Formula & Space group & Case & Method & Remark & Result \\
\hline
YCo4Sn6 & I-42m & - & PET-OMat-S (machine-learned potential) & - & energy of formation -0.25 eV/atom \\
monoclinic Sr$_2$Bi$_3$ & No. 12 & Ge$_\text{Bi}$ defect (9-fold site), 1/15 substitution & r2SCAN & - & substitution energy 0.69 eV \\
monoclinic Pd$_2$Ni$_3$ & No. 6 & - & r2SCAN & - & mean distance from Pd to its 12 nearest neighbours 2.656 Å \\
monoclinic Y$_5$ZrN$_6$ & No. 12 & - & r2SCAN & - & calculated band gap 0.00 eV \\
CoPtNi2 & P4/mmm & Fe substituting for Ni, 25% Fe & MS1 & doubtful: the cell isn't fully relaxed & density of states within about 0.4 eV of the Fermi level 0.558 states/eV per atom; spin polarisation near the Fermi level -49.00 %; net spin moment of the cell 10.67 μB; largest spin moment on one atom 3.193 μB \\
hexagonal AlB$_2$N$_3$ & No. 193 & sheet, 1-layer slab & HSE06 & - & calculated band gap 4.89 eV \\
Cu$_3$Sn & - & (001) film, thickness ~10 Å, Ti replacing the outermost Sn atoms & optB88-vdW & - & work function 3.65 eV \\
orthorhombic Ti$_2$C (100) & No. 62 & thickness t = 5.0 Å & BEEF-vdW & doubtful: it includes the strain energy of another functional's geometry & surface energy 2.48 J/m2 \\
triclinic ZnFePO$_5$ & No. 2 & - & HISS & doubtful & calculated widest gap near the Fermi level 4.481 eV \\
monoclinic CuMnBiSe$_3$ (010) & No. 11 & thickness t = 7.8 Å & r2SCAN & not the ground state & surface energy 0.21 J/m2 \\
trigonal Ti$_4$Nb$_3$Pt$_2$ (0001) & No. 164 & thickness t = 8.4 Å & AM05 & - & density of states within about 0.2 eV of the Fermi level 1.827 states/eV per atom \\
WFePd6 & P4/mmm & neutral Pd vacancy (next to 4 Fe and 8 Pd), 32-atom cell, from the pure elements & PBEsol & - & defect formation energy 2.02 eV \\